Calculated properties

We ran PET-OMAD-S (machine-learned potential) on Cs2TlGaCl6 (P4/mmm) (remark: without LO-TO splitting) and found that its maximum zone-center phonon frequency (no LO-TO splitting) is 248 1/cm.
We ran LDA on Mn2Co5Pt (P4mm) (remark: doubtful: it includes the strain energy of another functional's geometry) and found that its formation energy from the elements is 0.16 eV/atom.
When Sr2Rh4CuSb3 (P-4m2) is calculated with r2SCAN, the electronic density of states near the Fermi level (within about 0.2 eV) is 0.672 states/eV per atom.
We ran HSE06 on La2Co2Ga (R-3m, No. 166) and found that its mean atomic volume is 26.6 Å³ per atom.